formula, space group, system, theory, result
orthorhombic InLaO3, "Pnma, orthorhombic", T = 600 K, DFT (r2SCAN), lattice thermal conductivity (a) 2.2 W/(m K); lattice thermal conductivity (b) 2.1 W/(m K); lattice thermal conductivity (c) 2.2 W/(m K)
TaRh3Al2, P4/mmm, -, PBEsol+SOC, phonon energy below which half of the resistivity at 77 K lies 12 meV
YMgO4B, "Pnma, orthorhombic", -, DFT (r2SCAN), highest polar longitudinal frequency 1376 cm-1
MnGeTeO6, "P312, trigonal", T = 600 K, r2SCAN+U, median speed (heat carriers along the best direction) 2.7 km/s; median lifetime (heat carriers along the best direction) 4.7 ps